First-principles data

A (110) film of Mg3PdZn (about 9 Å thick (on the ordered crystal's own axes), with Cd for the outermost Mg) was studied in r²SCAN, where its electron work function equals 3.92 eV.

Within optB86b-vdW, the MnP-type NiGe (110) surface (8.7 Å thick) is found to have an electron work function of 4.64 eV.